Computed values

According to MACE-MPA-0 (machine-learned potential), rhombohedral ordered Mg0.5Zn0.5O (R3m, No. 160) has a V/N of 12.3 Å^3/atom.

According to AM05, C54 TiSi2(001) surface (8.5 Å thin film) (remark: doubtful: it includes the strain energy of another functional's geometry) has a surface energy per unit area of 2.23 J/m2.

At the PET-OMat-S (machine-learned potential) level, monoclinic IrCu5Al4(010) surface (C2/m, No. 12) (8.0 Å thin film) shows a surface energy per unit area of 1.36 J/m2.

According to LDA, hexagonal La2O2S(10-11) surface (9.3 Å thin film) has an electron affinity χ of 2.27 eV.